Simulation summary

Calculations on LiIrAl2 (Fm-3m) ((110) top surface, current in that plane and perpendicular to [1-10], single crystal with fully diffuse surfaces) with r²SCAN + a Boltzmann size-effect model (remark: not checked against measurements; its bulk resistivity comes from a calculation that missed its lab check) yield a thin-film resistivity at 295 K (5 nm thick) of 18.9 μΩ cm, a thin-film resistivity at 295 K (10 nm thick) of 14.5 μΩ cm and a thin-film resistivity at 295 K (20 nm thick) of 12.1 μΩ cm.
With r²SCAN + spin-orbit coupling + a Boltzmann size-effect model, we obtain for AlB2-type TaB2 (P6/mmm) (averaged over orientations, single crystal with fully diffuse surfaces) (remark: not checked against measurements; its bulk resistivity comes from a calculation that missed its lab check; the phonons aren't converged) a thin-film resistivity at 295 K (5 nm thick) of 18.9 μΩ cm, a thin-film resistivity at 295 K (10 nm thick) of 15.7 μΩ cm, a thin-film resistivity at 295 K (20 nm thick) of 14.2 μΩ cm and a thin-film resistivity at 295 K (50 nm thick) of 13.3 μΩ cm.